Computed values

At the HSE06 level, a Be–B defect pair (Be_Ga–B_Ga) in wurtzite gallium nitride (most stable configuration of each charge state) (remark: not checked against measurements) shows a lowest principal value of the elastic dipole (positive if it expands the crystal) (charge 0) of -23.0 eV, a middle principal value of the elastic dipole (positive if it expands the crystal) (charge 0) of -22.8 eV and a highest principal value of the elastic dipole (positive if it expands the crystal) (charge 0) of -14.2 eV.